First-principles data

cubic Cs2TlMgBr6 (space group Fm-3m) by r2SCAN+rVV10, from the Fermi surface -> average unscreened plasma frequency 1.61 eV
orthorhombic Ca2ZnN (space group Cmcm) by r2SCAN, from the Fermi surface -> average unscreened plasma frequency 3.21 eV
hexagonal TiWNi6 (space group P-6m2) by r2SCAN, from the Fermi surface -> average unscreened plasma frequency 3.17 eV
orthorhombic Ca4GaSi3 (space group Pmm2) by r2SCAN, from the Fermi surface -> average unscreened plasma frequency 2.46 eV